Computed values

Q: What does r2SCAN+rVV10 give for the etch step (*Si)2(*SiCl)SiCl + CF3(g) → (*Si)(*SiCl)SiCl(CF3) + *Si• (CF3• breaking the Si-Si back bond) on Si(100)-(2×1), with one Cl on each dimer atom (1.18 nm² cell)?
A: The Si-C distance at the transition state (a bond that the reaction forms) is 2.63 Å and the Si-Si distance at the transition state (a bond that the reaction breaks) is 2.45 Å.